Calculated properties

Compound	System	Theory	Remark	Log10 of the rate constant of the reaction from the adsorbed state in s⁻¹ (250 °C)
amorphous HfO2 with 6.7 OH per 100 Å² of surface	reaction [C6H6N]* + GaMe3 → Me* + [C6H6N]GaMe2 (GaMe3 = trimethylgallium) at a full inhibitor layer of aniline (bound by aniline + OH* → C6H6N* + H2O; 4.2 per nm²), less one molecule per cell,, cell footprint 1.19 nm², gas pressure set to 10 Pa	transition-state theory on rev-vdW-DF2//r2SCAN+rVV10	not checked against measurements; from a constrained structure, not a true saddle; one patch of a glass that a learned potential made; the products lie above the transition state; with estimated vibrations	-2.7
clean (100) surface of TiN	reaction NiCp2 → Ni(C5H5)* + C5H5* (NiCp2 = bis(cyclopentadienyl)nickel) at a full inhibitor layer of butanethiol (bound by BuSH → C4H9S* + ½ H2; 5.6 per nm²), cell footprint 1.78 nm², gas pressure set to 10 Pa	transition-state theory on rev-vdW-DF2//r2SCAN+rVV10	not checked against measurements; from a constrained structure, not a true saddle; the inhibitors move aside, over an unknown barrier; the reference layer relaxed to a lower form; with estimated vibrations	-51.9
clean W(110)	reaction Hf(NMe2)4 → Hf(NMe2)3* + NMe2* (Hf(NMe2)4 = tetrakis(dimethylamido)hafnium) at a full inhibitor layer of pinacolborane (bound by HBpin → BC6H12O2* + ½ H2; 2.7 per nm²), cell footprint 1.48 nm², gas pressure set to 10 Pa	transition-state theory on optB88-vdW//r2SCAN+rVV10	not checked against measurements; from a constrained structure, not a true saddle; the inhibitors move aside, over an unknown barrier; with estimated vibrations	-40.4
amorphous Si3N4 with 4.3×10¹⁴ cm⁻² NH2 and 4.3×10¹⁴ cm⁻² NH	reaction N-H* + Ru(EtCp)2 → N-Ru(EtCp)* + EtCpH (Ru(EtCp)2 = bis(ethylcyclopentadienyl)ruthenium) at a full inhibitor layer of 1,2-ethanedithiol (bound by ethanedithiol + NH2* → C2H5S2* + NH3; 3.4 per nm²), cell footprint 1.16 nm², gas pressure set to 10 Pa	transition-state theory on HSE06-D3(BJ)//r2SCAN+rVV10	not checked against measurements; an unconfirmed saddle; crowded by its periodic images; its edge-sharing tetrahedra may be unusually reactive; one patch of a glass that a learned potential made; the reference layer relaxed to a lower form; the slab has a lower form; with estimated vibrations	-21.6